r2SCAN run on Sc2Ba3O6 (I4/mmm, no. 139), (001) surface plane, top layer O, then Ba finished: outer atoms move out from slab middle (O) = -0.04 Å
HSE06 run on Sr6CaZrB6O18 (R-3, no. 148), V_{Zr} center finished: transition level above valence band (-3/-4) = 1.89 eV, transition level below conduction band (-3/-4) = 4.19 eV
r2SCAN run on CuNa2As (Cmcm, no. 63), (310) surface plane, top layer As, then Na, from the bulk band edges finished: electron affinity = 2.68 eV
r2SCAN run on rock salt ZrN (Fm-3m, no. 225), dilute As dopant (remark: it replaces N) finished: heat of solution at saturation = 3.59 eV, change of volume = 15.9 Å³ per solute atom, strongest binding with a neighbouring vacancy = 1.23 eV
r2SCAN with HSE06 band edges run on SrBa2TeO6 (R-3, no. 148), K_{Ba} center (remark: further charges may be stable) finished: zero phonon line (electron capture at charge 0) = 4.25 eV, relaxation energy (electron capture at charge 0) = 1.38 eV, mean phonon energy (electron capture at charge 0) = 51 meV, lower bound on the Huang Rhys factor (electron capture at charge 0) = 26.8, classical barrier to nonradiative capture (electron capture at charge 0) = 1.50 eV, emission peak if radiative (electron capture at charge 0) = 2.88 eV
HSE06 run on SnZnF6 (R-3, no. 148), Sb_{Sn} center (remark: further charges may be stable) finished: transition level above valence band (+1/-1) = 5.05 eV, transition level below conduction band (+1/-1) = 1.31 eV
r2SCAN with HSE06 band edges run on Ga7InAs8 (F-43m, no. 216), As_{i} center finished: transition level above valence band (+1/0) = 0.75 eV, transition level below conduction band (+1/0) = 0.30 eV, transition level above valence band (0/-1) = 0.88 eV, transition level below conduction band (0/-1) = 0.17 eV
r2SCAN+rVV10 run on CdMgTe2 (Pmc2_1, no. 26), (100) surface plane, top layer CdTe, then MgTe, from the bulk band edges finished: ionization energy = 5.88 eV